MeNH2 adsorbed on Ru(0001), with a quarter layer of O in hcp hollows (2×2), coverage 0.99 per nm², intact
functional: r2SCAN+rVV10
shortest adsorbate–surface N–Ru distance: 2.21 Å
largest Δd(C-N) on adsorption: 0.015 Å
largest Δd(C-H) on adsorption: -0.010 Å
largest Δd(N-H) on adsorption: 0.007 Å